When CuHfO3 (P21) is calculated with DFT (r2SCAN), the largest atom-resolved magnetic moment is 0.60 Bohr magnetons, the net magnetization is 0.00 T and the lowest energy among non-FM spin configurations, referenced to FM is -43.8 meV per magnetic atom.